Computed values

r2SCAN+rVV10 predicts that a neutral Te vacancy (site 2 of 2) in NbMo3Se6Te2 (P3m1) (36-atom cell) has a density of states within about 0.4 eV of the Fermi energy of 0.261 states/eV per atom. BLYP gives tin at the aluminum position (next to 8 Al and 4 Rh) in hexagonal Rh₂Al₅ (#194) (1 in 20) a density of states within about 0.4 eV of the Fermi energy of 0.226 states/eV per atom. LDA predicts that Pt5PbSi (P4/mmm) has a density of states within about 0.4 eV of the Fermi energy of 0.236 states/eV per atom. HSE06 predicts that mercury at the gallium position (5-fold site) in orthorhombic Sr₂AgZn₄Ga₃ (#21) (1 in 9) has a density of states within about 0.4 eV of the Fermi energy of 0.349 states/eV per atom. r2SCAN+rVV10 predicts that a neutral rhodium self-interstitial in trigonal Zr₃RhGa₅ (#157) (27-atom cell) has a density of states within about 0.4 eV of the Fermi energy of 0.360 states/eV per atom. SG4 predicts that T′-La₂CuO₄ (#139) has a density of states within about 0.4 eV of the Fermi energy of 0.303 states/eV per atom. HSE06 predicts that TaW6Al (P4/mmm) has a density of states within about 0.4 eV of the Fermi energy of 0.551 states/eV per atom. HSE06 gives lead at the titanium position in L12 TiAl₃ (#221) (6.25% Pb) a density of states within about 0.4 eV of the Fermi energy of 0.435 states/eV per atom. HSE06 gives a neutral H interstitial in BaPdSn (P213) (24-atom cell) a density of states within about 0.4 eV of the Fermi energy of 0.321 states/eV per atom. PBEsol predicts that a neutral H interstitial in ThRuSi3 (I4mm) (25-atom cell) has a density of states within about 0.4 eV of the Fermi energy of 0.385 states/eV per atom. r2SCAN gives orthorhombic Ti₂Sn (#63) a density of states within about 0.4 eV of the Fermi energy of 1.028 states/eV per atom. BEEF-vdW gives a neutral Nb vacancy (4-fold site) in Nb5S2 (I4/mmm) (35-atom cell) a density of states within about 0.4 eV of the Fermi energy of 0.716 states/eV per atom.